* Ru₂CoAl₃ (space group Fmmm), Zn_Al defect (next to 2 Co and 6 Ru), site fraction 1/12: optB86b-vdW (remark: doubtful: it includes the strain energy of another functional's geometry) substitution energy 1.6 eV
* SrYPb₆ (space group Fm3̄m), Sn_Pb defect, site fraction 1/24: LAK (remark: doubtful) density of states within about 0.4 eV of the Fermi level 0.414 states/eV per atom